Calculated properties

[MS2] tetragonal Rh₃CoSi₈ (space group P422) (remark: doubtful: it includes the strain energy of another functional's geometry): excess enthalpy over a mechanical mixture of I4/mcm CoSi₂ and I4/mcm RhSi₂ = 19.82 meV/atom